First-principles data

Q: What does transition-state theory on optB88-vdW//r²SCAN+rVV10 give for the reaction AlEt3 → AlEt2* + Et* (AlEt3 = triethylaluminium) at a full inhibitor layer of (dimethylamino)trimethylsilane (bound by SiMe3(NMe2) → SiC5H14N* + ½ H2; 2.0 per nm²) on pristine W(110) (supercell area 1.48 nm², p_gas = 10 Pa) (remark: not checked against measurements; from a constrained structure, not a true saddle; the top may be a constrained point on the way into the layer; with estimated vibrations)?
A: The activation energy for reaction out of the adsorbed state from the Arrhenius equation at 250 °C is 0.76 eV, the log10(k/s⁻¹) from the adsorbed state at 250 °C is 4.7, the log10 of the backward rate constant (s⁻¹) at 250 °C is 2.5 and the log10(forward TOF / s⁻¹) at 250 °C, without the back reaction is -2.2.

Task: estimate the HSE06 hybrid DFT result for C on Si's site next to F on C's site in 4H-SiC [P63mc] (in its lowest form at each charge) (remark: not checked against measurements).
Answer: variation in defect formation energy with Fermi level at the top of the valence band, charge state +2, isotropic volume change of -1.5% -84 meV, variation in defect formation energy with Fermi level at the top of the valence band, charge state +2, isotropic volume change of +1.5% 77 meV, E_form(ε_biax = -2%) − E_form(ε_biax = 0), (001) plane, q = +2, E_F = E_V -4 meV, E_form(ε_biax = +2%) − E_form(ε_biax = 0), (001) plane, q = +2, E_F = E_V 258 meV, strain-induced shift in formation energy for the lowest-energy defect orientation, uniaxial stress along [100], -1% strain, q = +2, E_F = E_VBM -1 meV and strain-induced shift in formation energy for the lowest-energy defect orientation, uniaxial stress along [100], +1% strain, q = +2, E_F = E_VBM 36 meV

Task: estimate the HSE06 hybrid DFT result for Cu on Si's site in diamond cubic Si [Fd-3m] (charge 0, spin 1/2, about Cs symmetry, nucleus: Si with 4 Si at 2.36 to 2.37 Å, 3.87 Å from the atom with the most spin, mean of 2 alike) (remark: not the lowest state that a search found; not HSE06's ground state; may be spin-contaminated; sensitive to the k-mesh; the isotropic part lacks core polarization).
Answer: ²⁹Si A-tensor principal component of least magnitude -8.68 MHz, ²⁹Si A-tensor principal component of second-largest magnitude -9.00 MHz and silicon-29 hyperfine interaction along the principal axis of strongest coupling -19.7 MHz

Q: What does RPBE give for the Σ51 (551)[1-10] symmetric tilt grain boundary in fluorite NiSi2 (remark: not checked against measurements)?
A: The work of separation, W_sep is 1.33 J m⁻².

Task: estimate the LAK on r²SCAN geometries result for an H atom (of a hydroxyl; nearest O at 0.981 and 1.87 Å; its O has Ga at 1.89 Å (which has 4 O), Zn at 1.99 Å (4 O), Zn at 2.12 Å (5 O)) at interstitial H (charge -1; as a hydroxyl; nearest metals Ga at 2.3 Å, Zn at 2.4 Å, Zn at 2.5 Å, Zn at 2.6 Å and Zn at 2.6 Å) in amorphous In-Ga-Zn oxide (In:Ga:Zn = 1:3:6) (remark: such values missed their lab check, which had only other elements; a learned potential made the glass; metals trap two of the electrons, and in HSE06 such forms are almost never as stable as charge +1; includes a lasting rearrangement of the glass).
Answer: NQCC C_Q for ²H 0.242 MHz and η_Q 0.08

Task: estimate the HISS result for Os on Si's site in α-quartz SiO2 [P3221] (net spin 3 μB at charge -1 and 2 μB at charge -2, in a metastable form at charge -2) (remark: such barriers missed their lab check, and real ones can be far lower).
Answer: classical electron capture barrier at charge -1 from the configuration coordinate diagram 0.02 eV and electron capture barrier from Marcus theory (initial charge state -1) 0.02 eV

Q: What does r²SCAN-D4/SMD//B3LYP-D4 with 12 explicit outer waters give for the binding of C3H4O4 to [Hf(OH)4(H2O)2] in water to give [Hf(C3H2O4)(OH)2(H2O)4] (ligand, in any protonation state: malonate) (remark: not checked against measurements, and ωB97M-V/SMD's mean absolute error on binding constants is 1.8 log units)?
A: The log10(K_eq) at T = 25 °C is 8.6.

Q: What does HSE06 on r²SCAN+rVV10 geometries give for monoclinic (P21/c) Hf0.5Zr0.5O2 with Lu on 6.25% of the cation sites and Ta on 6.25% of the cation sites (stress-free, one quasi-random Hf14Zr14Lu2Ta2O64 cell) (remark: not checked against measurements)?
A: The energy difference from the polar Pca2_1 phase, E − E(Pca2_1) is -61.5 meV per formula unit.

Task: estimate the ωB97M-V/SMD//B3LYP-D4 result for the oxidation of the Ge–H bond in the Ge cluster model GeH(GeH3)2-H by peracetic acid in aqueous solution (oxidation by a one-step mechanism, 1 mol dm⁻³ etchant, 3 explicit water molecules added) (remark: this method missed its lab check; probably too high, as this functional overestimates saddles with a long O-O bond).
Answer: electronic energy of the transition state relative to the separated reactants (Ge-O forms, H-O forms, Ge-H breaks, O-O breaks and 2 H transfers) 78.2 kJ/mol

Q: What does ωB97M-V/SMD//B3LYP-D4 with 12 explicit outer waters and a learned potential's vibrations give for the aqueous conversion of [Pb(C3H4N2)(OH)(H2O)2]⁺ (seesaw, singlet, ligand bound by 1 ring N, protonated at ring N) to [Pb(C3H4N2)(OH)(H2O)3]⁺ (square pyramidal, singlet, ligand bound by 1 ring N, protonated at ring N) (balanced by liquid water; ligand, in any protonation state: imidazole) (remark: not checked against measurements; unsure by about 10 kJ/mol)?
A: The standard Gibbs energy difference (products − reactants) at 25 °C is 22.0 kJ mol⁻¹.

Q: What does r²SCAN+rVV10 give for HBr on Ir(111) precovered with 0.25 ML O in fcc sites, (2×2) cell (molecular adsorption, coverage 0.98 nm⁻²) (remark: not checked against measurements; at best metastable, as a reacted form is lower in r2SCAN+rVV10)?
A: The adsorption energy, defined as E(adsorbate/surface) − E(surface) − E(free adsorbate) is -0.76 eV.

Task: estimate the r2SCAN meta-GGA result for cleavage through a sheet of Ag on Cu sites in the (111) plane of Cu [No. 225] (4.52 Ag atoms/nm² (1 per 4 primitive surface cells), charge-neutral supercell, cleaved between atomic layers 2.06 Å apart) (remark: not checked against measurements).
Answer: change in rigid work of separation per Ag atom relative to the pure crystal -0.43 eV, σ_max of the rigid traction–separation curve 19.8 GPa and relative change in cohesive strength (peak traction) vs. the pure crystal -11.1 %